Calculated properties

amorphous mixed oxide of indium, gallium and zinc in the atomic proportions 1:3:2, O atom (neighbours Ga at 1.84 Å (which has 4 O), Zn at 1.93 Å (4 O), In at 2.15 Å (5 O)), melt-quench model no. 6, without defects; HSE06 ΔSCF on r2SCAN geometries (remark: not checked against measurements; a learned potential made the glass); ΔE_B(O 1s) with respect to the pristine-film O average: -0.46 eV
amorphous In-Ga oxide (In:Ga = 1:1), O atom (neighbours Ga at 1.85 Å (which has 4 O), Ga at 1.88 Å (5 O), In at 2.00 Å (5 O); 2.44 Å from the defect) at interstitial H (charge -1; as H on metal; nearest metals Ga at 1.8 Å, In at 2.1 Å, In at 2.3 Å, In at 3.0 Å and Ga at 3.3 Å); HSE06 ΔSCF on r2SCAN geometries (remark: not checked against measurements; a learned potential made the glass; usually not the lowest form at this charge; without the cell's charged background, about 0.2 eV higher per unit of positive charge); ΔE_B(O 1s) with respect to the pristine-film O average: -0.56 eV